Computed values

Formula & Space group & System & Method & Result \\
\hline
Nb2CN & P3m1 & - & DFT (PBE) & a-axis length 3.296 Å; unit-cell edge length c 5.823 Å; theoretical density 6.422 g/cc; mean nearest-neighbor separation 2.031 Å; minimum nearest-neighbour distance 2.031 Å \\
monoclinic Ge$_{5}$Si$_{2}$C$_{5}$ & Pm & - & DFT (PBEsol) & a-axis length 5.887 Å; cell length b 3.273 Å; unit-cell edge length c 8.183 Å \\
hexagonal TiNb$_{4}$AlC$_{2}$ & P-6m2 & - & DFT (PBEsol) & a-axis length 3.073 Å; unit-cell edge length c 14.22 Å \\
rhombohedral Hf$_{2}$Zr$_{2}$N$_{3}$ & R3m & C at the N position (CN) (next to 3 Hf and 3 Zr), under -0.8% of biaxial strain in the (0001) plane (on the ordered crystal's own axes), 1 in 12 & DFT (PBE) & a-axis length 3.195 Å; unit-cell edge length c 32.17 Å; mean distance between the dopant and its 6 nearest neighbours 2.292 Å; relative change in volume per atom 0.185 % \\